With DFT-r2SCAN, we obtain for interstitial B (B_i) diffusion in iridium (path: the lowest for long-range travel) (remark: the same calculation in PBEsol missed its lab check) a ΔV_m (> 0 if the migration barrier rises under compression) of 3.1 Å3, a minimum ∂E_m/∂ε_biax over orientations, (111) plane, tensile strain positive of -325 meV/%, a rate of change of the diffusion barrier with equibiaxial tensile strain in the (111) plane, highest value over orientations of -39 meV/% and a slope of the hopping barrier versus tensile strain for uniaxial loading along [100] of -33 meV/%.